Calculated properties

Task: estimate the HSE06 result for a lithium-on-indium substitution in indium aluminum arsenide (In3AlAs4) in P-43m (atomically ordered alloy) (remark: spin-orbit coupling matters here, and is left out; may be too deep; a charge may not be stable).
Answer: (−1/0) thermodynamic transition level above the valence band edge 0.22 eV, (−1/0) thermodynamic transition level below the conduction band edge 0.82 eV, (−2/−1) thermodynamic transition level above the valence band edge 0.39 eV and (−2/−1) thermodynamic transition level below the conduction band edge 0.64 eV

Task: estimate the RPBE on r²SCAN geometries result for a zinc-on-aluminum substitution in Ir-Al compound IrAl in Pm-3m (remark: not checked against measurements).
Answer: heat of solution of zinc (references: bulk Zn and bulk Al) 0.90 eV

Q: What does RPBE//r²SCAN+rVV10 give for the reaction Zn(C2H5)2(g) → ZnC2H5* + C2H5* (dissociative adsorption; ZnC2H5 goes to the N atom and C2H5 to the Al atom) at two bonded surface atoms (bare Al and bare N) on clean AlN(10-10) surface (1.23 nm² supercell) (remark: not checked against measurements)?
A: The energy of reaction from isolated reactants to product is -1.40 eV.

Q: What does LAK with a full core hole on r²SCAN geometries give for an O atom (of a hydroxyl; neighbours Zn at 1.97 Å (which has 5 O), Zn at 2.03 Å (5 O), Zn at 2.10 Å (5 O); H at 0.969 Å; 0.97 Å from the defect) at interstitial H (charge +1; as a hydroxyl; nearest metals Zn at 2.4 Å, Zn at 2.5 Å, Zn at 2.6 Å, Zn at 2.6 Å and Zn at 2.7 Å) in a-In-Zn-O (cation ratio In:Zn = 1:5) (remark: such values missed their lab check; a learned potential made the glass; includes a lasting rearrangement of the glass)?
A: The O K-edge XAS onset shift vs. the same atom in the defect-free structure is 1.26 eV and the E_centroid(with defect) − E_centroid(without defect) for the same atom's O K-edge absorption is 1.28 eV.

Task: estimate the TASK on r²SCAN geometries result for 4H-SiC (P63mc) doped with zinc to 1.3×10²¹ cm⁻³ (2.78% of the carbon sites) (uncharged dopants in a regular array, each on a hexagonal site next to 4 silicon atoms, r2SCAN lattice as before doping, 3m symmetry at the dopant, SOC ignored) (remark: not checked against measurements; another form is close in energy, and other methods may prefer it).
Answer: computed ε̄_p(min) − E_V of the in-gap Zn p level, minority spin 1.73 eV, computed lower edge of the minority-spin Zn p in-gap level relative to the valence band maximum 1.26 eV, computed upper edge of the minority-spin Zn p in-gap level relative to the VBM 2.45 eV, occupation of the in-gap Zn p level in the minority-spin channel 64 % and Zn site projection of the spin-minority Zn p-derived gap state 30 %

Task: estimate the r²SCAN+rVV10 result for a zero-bias MIM junction of FE HfO2(001) (Pca2_1) with W(110) on both sides (8 cation planes thick, bcc W strained to fit the film, abrupt single-domain model, polarization counted from cubic fluorite, with 1 O removed for each outermost cation at its top interface, polarized away from the top interface, planes counted from the interface that the polarization points away from) (remark: not checked against measurements).
Answer: mean Bader charge per cation in cation plane 7 2.65 e and mean Bader charge per cation in cation plane 8 2.28 e

Q: What does LAK on r²SCAN geometries give for the F-43m phase of AlAs with Si-for-As substitution at 6.25% of the As positions (doping level 1.4×10²¹ cm⁻³) (periodically doped with neutral impurities, r2SCAN cell parameters from before doping, excluding SOC) (remark: not checked against measurements)?
A: The dopant-induced VB edge shift (host-core reference) is 0.254 eV, the unfolded weight at the valence band edge E_v is 85 %, the fraction of the valence band edge state on silicon is 13 %, the E_C(doped) − E_C(undoped) with the host cores aligned is 0.074 eV, the CBM spectral weight is 99 % and the Si contribution to the conduction band minimum is 2.0 %.

Q: What does RPBE on rescaled r²SCAN geometries give for a free-standing 1.09 nm thick (0001) film of TaSi2 in P6222 (5 atomic layers) (remark: not checked against measurements)?
A: The per-atom excess energy E_exc vs. bulk (0 K) is 0.370 eV per atom and the excess energy per unit nominal surface area at 0 K is 2.20 J m-2.

Task: estimate the transition-state theory on HSE06-D3(BJ)//r²SCAN+rVV10 result for the reaction O-H* + Si2Cl6 → O-SiCl3* + SiHCl3 (first ligand exchange; SiCl3 = trichlorosilyl) on amorphous SiO2 with 4.1 OH per nm² (1.45 nm² cell) (remark: r2SCAN+rVV10 missed its lab check on barriers; a lower path may exist; one patch of a glass that a learned potential made).
Answer: common logarithm of the reaction rate in s⁻¹ per open site under 1 Torr of reactant gas at 100 °C -10.7, common logarithm of the reaction rate in s⁻¹ per open site under 1 Torr of reactant gas at 200 °C -8.5, common logarithm of the reaction rate in s⁻¹ per open site under 1 Torr of reactant gas at 300 °C -7.1, common logarithm of the reaction rate in s⁻¹ per open site under 1 Torr of reactant gas at 400 °C -6.0, log10(k/s⁻¹) from the adsorbed state at 100 °C -9.9 and log10(k/s⁻¹) from the adsorbed state at 200 °C -5.3

Task: estimate the r²SCAN with semicore states result for an O atom (bonded to 3 In at 2.03 to 2.10 Å) in a-In-Ga-O (cation ratio In:Ga = 2:1) (defect-free quenched configuration #4) (remark: such values missed their lab check; a learned potential made the glass).
Answer: NQCC C_Q for ¹⁷O 4.99 MHz

Task: estimate the HISS + transition-state theory with r²SCAN prefactors result for interstitial O2 in an amorphous In–Ga–Zn oxide with atomic ratio In:Ga:Zn = 1:2:1 (averaged over sites neighbouring voids) (remark: a learned potential made the glass; not checked against measurements; it may sooner change its charge at most sites; a lower hop is often missed; one hop doesn't show how mobile it is).
Answer: log10 of the lowest-energy-barrier O2 hop rate per second at 100 °C (charge 0) -15.0, log10 of the lowest-energy-barrier O2 hop rate per second at 250 °C (charge 0) -7.2 and log10 of the lowest-energy-barrier O2 hop rate per second at 400 °C (charge 0) -2.8

Q: What does r²SCAN-D4/SMD//B3LYP-D4 give for OH⁻-mediated In–P bond scission in the InP model cluster In(OH)2(H2O)-PH2 in water (hydrolysis in 1 M etchant with 4 extra explicit solvent waters) (remark: this method missed its lab check; the metal has fewer neighbors than in many solids, so may react far more easily than its film; the metal may hold too few waters; ωB97M-V's barriers on metals are below measured ones)?
A: The Gibbs free energy barrier at 25 °C (largest rise from the reactants or any preceding minimum) is 97.8 kJ/mol and the log10 k (Eyring, per bond, k in s⁻¹, 25 °C, 1 M etchant) is -4.3.